Simulation summary

SrNi3O6 (space group C2/m)
functional: r2SCAN
calculated E_g^dir: 0.65 eV

tetragonal neodymium zirconium arsenide (NdZrAs) (space group P4/nmm, no. 129)
functional: r2SCAN+rVV10
V/N: 23.7 Å³/atom

hexagonal Sc-Ru-Sn compound ScRuSn (space group P-62m, no. 189)
functional: r2SCAN
total magnetic moment per atom: 0.04 μ_B/atom

CoPSe (space group Pca21)
functional: r2SCAN+rVV10
V/N: 14.4 Å³/atom

triclinic lithium chromium hydride (Li5Cr2H13) (space group P1, no. 1)
functional: r2SCAN
V/N: 8.5 Å³/atom

tetragonal V-Fe-Pd compound V4FePd5 (space group P4/m, no. 83)
functional: r2SCAN
crystal density: 9.25 g/cm^3
cohesive energy E_c: 4.61 eV/atom
density of states at the Fermi level: 0.976 per eV per atom

tetragonal erbium iridium boride (ErIr4B4) (space group P42/nmc, no. 137)
functional: PBE
heat of formation: -0.50 eV/atom

Ca4P2O (space group I4/mmm)
functional: r2SCANh
heat of formation: -1.92 eV/atom

Li2SrCaF6 (space group Cm)
functional: HSE06
V/N: 11.5 Å³/atom

monoclinic rubidium lithium fluoride (RbLiF2) (space group C2/c, no. 15)
functional: r2SCAN
crystal density: 3.48 g/cm^3
formation energy with respect to competing phases: 4 meV per atom
cohesive energy E_c: 4.04 eV/atom

monoclinic lithium cobalt iron oxide (Li4CoFeO6) (space group Cm, no. 8)
functional: r2SCAN
maximum local magnetic moment: 2.84 μ_B
saturation magnetization: 0.00 T
energetic preference for ferromagnetism over the lowest-lying alternative ordering: -286 meV per magnetic atom

orthorhombic sodium platinum sulfide (Na2PtS2) (space group Cmc21, no. 36)
functional: PBE
crystal density: 4.91 g/cm^3
formation energy with respect to competing phases: -54 meV per atom
cohesive energy E_c: 3.64 eV/atom